Calculated properties

r²SCAN gives neutral Rh on the Ir site (next to 8 Co and 4 Ni) in Co4Ir2NiRh [P4/mmm] (cell size N_atoms = 32) a DOS within ~0.4 eV of E_F of 0.916 states/eV per atom, a spin polarization near E_F of -49.28 % and a maximum local spin moment of 2.177 μ_B.
r2SCAN+rVV10 predicts that an isolated sheet of Hf3SeTe7Zr [Cm] (2-layer slab) has a DOS within ~0.2 eV of E_F of 0.134 states/eV per atom.
HSE06 gives the (100) surface of Fe4Pt4Ni [I4/mmm] (4.0 Å film) a net spin moment of 1.9 μB per atom.
r2SCAN+SOC gives a neutral La vacancy defect (14-fold site) in Cu2Ge4La3Pt2 [Immm] (33-atom simulation cell, with respect to the elemental phases) (remark: doubtful: it includes the strain energy of another functional's geometry) an E_form of 4.3 eV.
r²SCAN predicts that a (11-20) film of SrMgZn2Ge2 (about 9 Å thick (on the ordered crystal's own axes), with In for the outermost Zn) (remark: doubtful) has a DOS within ~0.2 eV of E_F of 0.411 states/eV per atom.
rev-vdW-DF2 gives a (110)-cut slab of Ag8ScZn2 (thickness ≈ 8 Å, indices referred to the ordered cell, Cu substituted for the outermost Ag) a DOS within ~0.2 eV of E_F of 0.449 states/eV per atom.
r2SCAN+SOC predicts that BaCu2HfSe4 (001) [I222] (4.2 Å slab) (remark: doubtful: it includes the strain energy of another functional's geometry) has a surface energy γ of 0.2 J m⁻².
HSE06 gives CaGa8Ni4 [C2/m] a DOS within ~0.4 eV of E_F of 0.267 states/eV per atom.
PBEsol gives Nb substituting for Ir in F6IrZn [R-3] (site fraction 1/4) a DOS within ~0.4 eV of E_F of 0.508 states/eV per atom, a spin polarization near E_F of -41.06 %, a net spin magnetic moment per cell of 2 μ_B and a maximum local spin moment of 0.379 μ_B.
MS-B86bl gives the (010) surface of Cu7Zn2Ga2 [Imm2] (5.4 Å film) an E_vac − E_F of 4.3 eV.
HSE06 predicts that FeSi2Ti2 (010) [C2/m] (7.5 Å slab) has a calculated bandgap of 0.0 eV.
HSE06 gives a neutral Sc vacancy defect in Ga2OSc6 [Fm-3m] (36-atom simulation cell, with respect to the elemental phases) (remark: doubtful: it includes the strain energy of another functional's geometry) an E_form of 0.6 eV.
SOGGA predicts that Al2Mo4TaW [R-3m] has a DOS within ~0.2 eV of E_F of 0.893 states/eV per atom.
r²SCAN gives Ga substituting for Ge in MgGeAs2 [I-42d] (1 in 8) a substitution energy E_sub of 0.2 eV.
HISS predicts that a (100) film of Mn3Ga2Al2 (about 8 Å thick (on the ordered crystal's own axes)) has a calculated bandgap of 0.0 eV.
PBEsol gives CaCoF4 (001) [I41/a] (8.2 Å slab) a calculated bandgap of 0.8 eV.